Calculated properties

1. famatinite Cu₃SbS₄, (111) surface: DFT-r2SCAN surface energy σ 0.34 J m-2
2. La₄SiO₂ in R3̄m, (0001) surface: DFT-r2SCAN surface energy σ 0.74 J m-2
3. MnSbSe₂Cl in C2/m, (201̄) surface: DFT-r2SCAN (remark: may be polar) surface energy σ 0.23 J m-2
4. AuSb (gold antimonide) in P6₃/mmc, (202̄1) surface: DFT-r2SCAN (remark: perhaps lowered by a distortion) surface energy σ 0.38 J m-2
5. HfZrC (hafnium zirconium carbide) in Imma, (110) surface: DFT-r2SCAN surface energy σ 1.93 J m-2
6. ordered GaSe₀.₅S₀.₅ in P3̄m1, (0001) surface: r²SCAN+rVV10 surface energy σ 0.13 J m-2
7. Ti₃Mo₃B₄ (titanium molybdenum boride) in Amm2, (131) surface: DFT-r2SCAN surface energy σ 3.13 J m-2
8. Cd4ZnO5 in I-4, (210) surface: DFT-r2SCAN surface energy σ 0.94 J m-2
9. SrPd3Zn2 in P6/mmm, (30-31) surface: DFT-r2SCAN surface energy σ 1.23 J m-2
10. ZrTa3C4 in I4/mmm, (100) surface: DFT-r2SCAN surface energy σ 1.70 J m-2
11. orthorhombic HoCrO₃, (100) surface: DFT-r2SCAN surface energy σ 1.83 J m-2
12. InSnS₃ (indium tin sulfide) in P3̄1m, (101̄1) surface: r²SCAN+rVV10 surface energy σ 0.25 J m-2